Simulation summary

H2O/2OH defect from one additional water molecule in amorphous In-Ga-Zn-O (cation composition 3:1:2)
functional: r2SCAN meta-GGA
remark: a learned potential made the glass; not checked against measurements, and a related check on crystals missed
standard deviation over sites beside voids of the energy as two hydroxyls less that as the whole molecule: 0.46 eV

H2O/2OH defect from one additional water molecule in amorphous In-Ga-Zn-O (cation composition 5:1:3)
functional: DD-PBE0
remark: a learned potential made the glass; not checked against measurements, and a related check on crystals missed
standard deviation over sites beside voids of the energy as two hydroxyls less that as the whole molecule: 0.48 eV

one extra H2O molecule (intact or dissociated into two OH groups) in a-InGaZnO<sub>4</sub> (cooling rate 270 K/ps)
functional: HSE06 hybrid DFT
remark: a learned potential made the glass; not checked against measurements, and a related check on crystals missed
standard deviation over sites beside voids of the energy as two hydroxyls less that as the whole molecule: 0.41 eV

one added water molecule (whole or as two hydroxyls) in amorphous In-Zn oxide (In:Zn = 1:2)
functional: r2SCAN meta-GGA
remark: a learned potential made the glass; not checked against measurements, and a related check on crystals missed
standard deviation over sites beside voids of the energy as two hydroxyls less that as the whole molecule: 0.39 eV